{"formula": "Cd4Se3S", "sg": "P-43m", "case": "neutral Se vacancy, 32-atom cell, from the pure elements", "xc": "revTPSS", "remark": "doubtful: it includes the strain energy of another functional's geometry", "E_f [eV]": 2.45}
{"formula": "BaTiO3 (barium metatitanate)", "sg": "Pm", "case": "H_i⁰, 30-atom cell, chemical potentials of the pure elements", "xc": "MACE-MPA-0+D3(BJ) (machine-learned potential)", "E_f [eV]": 0.29}
{"formula": "SnSiGe2", "sg": "P-4m2", "case": "neutral Ge-on-Sn antisite, 32-atom cell, from the pure elements", "xc": "GGA-PBEsol", "E_f [eV]": -0.13}
{"formula": "ZrSiS (zirconium silicon sulfide)", "sg": "P4/nmm", "case": "V_Si⁰, 24-atom supercell at -2.4% equibiaxial strain parallel to (001), pure elements as reservoirs", "xc": "GGA-PBE", "remark": "doubtful: it includes the strain energy of another functional's geometry", "E_f [eV]": 1.82}
{"formula": "GeSe (germanium(II) selenide)", "sg": "Pnma", "case": "V_Se⁰, (100) biaxial strain ε = +2%, 32-atom cell, Se-rich limit", "xc": "GGA-PBE", "remark": "doubtful: it includes the strain energy of another functional's geometry", "E_f [eV]": 2.21}
{"formula": "InBP2", "sg": "P3m1", "case": "neutral B-on-P antisite (3-fold site), 36-atom cell, from the pure elements", "xc": "DFT-LDA", "remark": "doubtful: it includes the strain energy of another functional's geometry", "E_f [eV]": 1.98}
{"formula": "GaIn3N4", "sg": "Pm", "case": "In_Ga⁰, 32-atom cell, chemical potentials of the pure elements", "xc": "PBEsol+D3(BJ)", "remark": "doubtful: it includes the strain energy of another functional's geometry", "E_f [eV]": 0.59}
{"formula": "PtHg4", "sg": "Im-3m", "case": "neutral H interstitial, 25-atom cell, Hg-rich", "xc": "GGA-PBE", "E_f [eV]": 0.76}
{"formula": "Sn3TiS8", "sg": "R-3m", "case": "V_S⁰ (next to 3 Sn), 24-atom cell, chemical potentials of the pure elements", "xc": "BLYP", "remark": "doubtful: it includes the strain energy of another functional's geometry", "E_f [eV]": 0.45}
{"formula": "alpha-Ga4GeO8", "case": "V_O⁰ (next to 4 Ga), 26-atom cell, chemical potentials of the pure elements", "xc": "DFT-LDA", "remark": "doubtful: it includes the strain energy of another functional's geometry", "E_f [eV]": 5.06}
{"formula": "Ga3AsSb2", "sg": "I-4m2", "case": "F_i⁰, 30-atom cell, chemical potentials of the pure elements", "xc": "PET-MAD-S 1.6+D3(BJ) (machine-learned potential)", "E_f [eV]": -2.19}
{"formula": "CdI2-type nickel ditelluride", "case": "V_Ni⁰, in the tellurium-rich limit, using a cell of 27 atoms", "xc": "PBE+D3(BJ)", "E_f [eV]": 0.49}